Computed values

amorphous InGaZnO4 of low density (4.75 g/cm³), In atom (bonded to 5 O; 4.00 Å from the defect) at interstitial H (charge -1; as a hydroxyl; nearest metals Zn at 2.4 Å, In at 2.6 Å, In at 2.6 Å, In at 2.9 Å and Zn at 3.2 Å)
functional: LAK on r2SCAN geometries
remark: such values missed their lab check, which had only other elements; a learned potential made the glass; it may ionize in a larger cell; metals trap two of the electrons, and in HSE06 such forms are almost never as stable as charge +1
¹¹⁵In nuclear quadrupole coupling constant (C_Q): 149 MHz

aqueous equilibrium [VO2F2]⁻ + HF + H2O ⇌ [VOF3(OH)(H2O)]⁻
functional: ωB97M-V/SMD//B3LYP-D4 with 12 explicit outer waters plus a DLPNO-CCSD(T) correction found without them
remark: not checked against measurements, and ωB97M-V/SMD's mean absolute error on binding constants is 1.8 log units; a large T1 diagnostic
log K value for the reaction at 25 °C: -2.3

a-Si3N4 slab terminated by NH2 (4.3 nm⁻²) and NH (4.3 nm⁻²), reaction [C2H3O2]* + MoO2(acac)2 → acac* + [C2H3O2]MoO2(acac) (MoO2(acac)2 = bis(acetylacetonato)dioxomolybdenum) at a full inhibitor layer of acetic acid (bound by AcOH + NH2* → C2H3O2* + NH3; 4.3 per nm²), cell footprint 1.16 nm², gas pressure set to 10 Pa
functional: transition-state theory on r2SCAN+rVV10
remark: not checked against measurements; a higher saddle may lie on the way; from a constrained structure, not a true saddle; its edge-sharing tetrahedra may be unusually reactive; one patch of a glass that a learned potential made; the slab has a lower form; with estimated vibrations
log10 of net reaction events per site per second at 150 °C, disregarding competing reactions: -28.2
log10 of net reaction events per site per second at 250 °C, disregarding competing reactions: -23.6
log10 of net reaction events per site per second at 350 °C, disregarding competing reactions: -20.5

hydrolytic Si–N scission mediated by aqueous H3PO4 in a Si(NHSiH3)2(NH2)-NHSiH3 cluster representing silicon nitride, associative pathway, 3 additional explicit waters, etchant concentration 1 mol/L
functional: ωB97M-V/SMD//B3LYP-D4
remark: this method missed its lab check
Eel(product complex) − Eel(separated reactants): -96.0 kJ mol⁻¹